First-principles data

Calculations on CsYIn$_{2}$I$_{4}$Br$_{2}$ (P1, No. 1) with r2SCAN yield a formation energy of -1.46 eV/atom. Experimentally, Ga2Se3 (cubic, F-43m) has a formation enthalpy of -408.8 kJ/mol, or -0.8474 eV/atom (298 K). Calculations on Ga$_{2}$Se$_{3}$ (I4$_{1}$md, No. 109) with rMS-RPBEl yield a formation energy of -0.55 eV/atom. With vdW-DF2, we obtain for Sc2WN4 (Fddd) a formation energy of -1.53 eV/atom. Calculations on Sc2Co2MnRuGe4 (C222) with MACE-MPA-0 (machine-learned potential) (remark: not the ground state) yield a formation energy of -0.47 eV/atom.